Computed values

Formula, Space group, System, Theory, Cell spin magnetic moment [μ_B], Maximum local spin moment [μ_B]
Cs2MnCl6, "Fm-3m, no. 225", "neutral manganese interstitial, periodic cell with 36 atoms", r²SCAN+rVV10, 19, 4.168